1. SnWO5 (Pm), +1.2% uniaxial strain along [001]: DFT-PBEsol (remark: doubtful: the gap is so narrow that the bands may be inverted) average electron effective mass 0.44 m₀
2. Cd3F2Br2Cl2 (Fmmm): DFT-PBE average electron effective mass 0.30 m₀
3. GeSnCl4 (C2/m): WC average electron effective mass 0.57 m₀
4. SnSi4C5 (I-4m2), -1.5% biaxial strain in the (100) plane: DFT-PBE (remark: doubtful) average electron effective mass 0.38 m₀
5. Cd3HgTe4 (Pm), under uniaxial strain of +1.5% in the [010] direction: DFT-PBE (remark: doubtful: the gap is so narrow that the bands may be inverted) average electron effective mass 0.03 m₀
6. HfGeSi4N8 (I-4), ε = +1.5% along [001], all other strain components zero: DFT-PBEsol average electron effective mass 0.49 m₀
7. Sr2ZrSnO6 (P4/mcc): DFT (r2SCAN) average electron effective mass 0.44 m₀
8. In2GaYN4 (I-4): DFT-PBE average electron effective mass 0.24 m₀
9. Li2HCl (P4/mbm): DFT-PBE average electron effective mass 0.47 m₀
10. Zr2As3PS12 (Pm): DFT (LDA) average electron effective mass 0.74 m₀
11. HfZrTiS6 (R3): PBE+D3(BJ) average electron effective mass 0.58 m₀
12. PbSrHf2O6 (Pmm2): DFT-PBE (remark: doubtful) average electron effective mass 1.08 m₀